{"compound": "Y12AlSn3", "space_group": "P4/mmm", "method": "MACE-MPA-0 (machine-learned potential)", "remark": "without LO-TO splitting", "highest phonon wavenumber at q = 0 (without LO–TO splitting) [cm^-1]": 169}
{"compound": "TiGeSe4O12", "space_group": "P-1", "method": "MACE-MPA-0 (machine-learned potential)", "remark": "without LO-TO splitting", "highest phonon wavenumber at q = 0 (without LO–TO splitting) [cm^-1]": 790}
{"compound": "strontium squarate", "space_group": "I4_1/amd", "method": "MACE-MPA-0 (machine-learned potential)", "remark": "without LO-TO splitting", "highest phonon wavenumber at q = 0 (without LO–TO splitting) [cm^-1]": 2064}
{"compound": "ScPd6Si2", "space_group": "P-62m", "method": "PET-MAD-S 1.6 (machine-learned potential)", "remark": "without LO-TO splitting", "highest phonon wavenumber at q = 0 (without LO–TO splitting) [cm^-1]": 294}
{"compound": "AgCuBr6", "space_group": "P312", "method": "PET-MAD-S 1.6 (machine-learned potential)", "remark": "without LO-TO splitting", "highest phonon wavenumber at q = 0 (without LO–TO splitting) [cm^-1]": 187}
{"compound": "Ru2Co2Ni", "space_group": "I4mm", "method": "r2SCAN", "remark": "doubtful; without LO-TO splitting", "highest phonon wavenumber at q = 0 (without LO–TO splitting) [cm^-1]": 255}
{"compound": "Y2Cr2Si3", "space_group": "C2/m", "method": "PBEsol", "remark": "without LO-TO splitting", "highest phonon wavenumber at q = 0 (without LO–TO splitting) [cm^-1]": 411}
{"compound": "Ag2AuSb4", "space_group": "C2/m", "method": "PBEsol", "remark": "without LO-TO splitting", "highest phonon wavenumber at q = 0 (without LO–TO splitting) [cm^-1]": 153}